When the Co3Cu (11-20) surface [R-3m] (3.7 Å film) is calculated with r2SCAN, the magnetic moment per atom is 1.47 μB/atom.
When the MnAsSe (001) surface [P2_1/c] (10.7 Å film) is calculated with LDA, the magnetic moment per atom is 0.30 μB/atom.
We ran PBEsol on Fe2Pt2PdNi [Cm] and found that its magnetic moment per atom is 1.28 μB/atom.
When the Ni5Ge (100) surface [C2/m] (7.4 Å film) is calculated with r²SCAN+rVV10, the magnetic moment per atom is 0.42 μB/atom.
We ran vdW-DF on MgNi3F8 [R-3m] and found that its magnetic moment per atom is 0.50 μB/atom.
We ran HISS on a thin (100)-oriented layer of Co3PtNi2 (about 11 Å thick (on the ordered crystal's own axes), with Pd for the outermost Ni) and found that its magnetic moment per atom is 1.31 μB/atom.
We ran HSE06+D3(BJ) on VSn2S4Se2 [C2/m] and found that its magnetic moment per atom is 0.11 μB/atom.
We ran r2SCAN on Ni4ZnO5 [C2/m] (remark: not the ground state) and found that its magnetic moment per atom is 0.80 μB/atom.
We ran TM on the MnRuCoSi (110) surface [F-43m] (8.1 Å film) and found that its magnetic moment per atom is 0.99 μB/atom.
We ran HSEsol on a freestanding sheet of Zr3VS8 [R-3m] (1 layer) and found that its magnetic moment per atom is 0.08 μB/atom.
When the BaReF6 (11-20) surface [R-3m] (11.2 Å film) is calculated with PBEsol, the magnetic moment per atom is 0.38 μB/atom.
When the EuH2 (001) surface [Pnma] (13.8 Å film) is calculated with HSE06, the magnetic moment per atom is 2.33 μB/atom.
When TaMn2Co3 [Cmmm] is calculated with r2SCAN, the magnetic moment per atom is 1.67 μB/atom.
We ran PBEsol+U+SOC on the (100) surface of HoVO4 [I41/amd] (3.6 Å film) and found that its magnetic moment per atom is 0.65 μB/atom.
We ran rVV10 on the (100) surface of Np2Ni2In [P4/mbm] (10.5 Å film) (remark: not the ground state) and found that its magnetic moment per atom is 1.49 μB/atom.
When MnAg7AuCu2 [Cm] is calculated with HSE06, the magnetic moment per atom is 0.41 μB/atom.